Simulation summary

Within DFT-r2SCAN, Cu$_{2}$HgSnS$_{4}$ (space group Pmn2$_{1}$) is found to have a heat of formation of -0.40 eV atom⁻¹.
Hf$_{2}$CoCuSn$_{2}$ (space group P3m1) was studied in DFT-PBEsol, where its heat of formation equals -0.45 eV atom⁻¹.
Within PET-OMat-S (machine-learned potential), Re$_{2}$Mo$_{2}$S$_{3}$Te$_{5}$ (space group Pm) (remark: doubtful: it includes the strain energy of another functional's geometry) is found to have a heat of formation of -0.28 eV atom⁻¹.
ZnO (zinc oxide) (space group F$\bar{4}$3m) was studied in BLYP, where its heat of formation equals -1.51 eV atom⁻¹. As measured, ZnO (P63mc) has a formation enthalpy of -1.8048 eV/atom (298.15 K).
Within DFT-r2SCAN, Pb2Ge5Si5 (space group P3m1) (remark: doubtful: it includes the strain energy of another functional's geometry) is found to have a heat of formation of 0.23 eV atom⁻¹.
PdNi (space group P$\bar{6}$m2) was studied in PET-OMat-S (machine-learned potential), where its heat of formation equals 0.08 eV atom⁻¹.
Within DFT (LDA), Zr2Si3C3Sn2 (space group R3m) is found to have a heat of formation of 0.21 eV atom⁻¹.
Within DFT-PBE, Y$_{2}$CaSe$_{4}$ (space group Fd$\bar{3}$m) is found to have a heat of formation of -1.90 eV atom⁻¹.
Within DFT-PBE, a sheet of SiTe2 is found to have a heat of formation of 0.06 eV atom⁻¹.
GaNbC2 (space group P63mc) was studied in RPBE, where its heat of formation equals 0.25 eV atom⁻¹.
Within PET-MAD-S 1.6 (machine-learned potential), W$_{3}$Mo$_{5}$N$_{8}$ (space group Cm) is found to have a heat of formation of -0.48 eV atom⁻¹.
Within optB88-vdW, TaNb3N4 (space group R-3m) (remark: doubtful: it includes the strain energy of another functional's geometry) is found to have a heat of formation of -1.15 eV atom⁻¹.
Within DFT-PBEsol, La2CrVO6 (space group R-3) (remark: not the ground state) is found to have a heat of formation of -2.91 eV atom⁻¹.
Within DFT (LDA), LaScO$_{3}$ (lanthanum scandate) (space group R$\bar{3}$c) is found to have a heat of formation of -3.92 eV atom⁻¹.
Within DFT-PBEsol, Ta$_{2}$Hf$_{3}$Si (space group P6$_{3}$/mmc) is found to have a heat of formation of 0.05 eV atom⁻¹.
MoRuSi (space group F$\bar{4}$3m) was studied in r2SCAN+rVV10, where its heat of formation equals -0.27 eV atom⁻¹.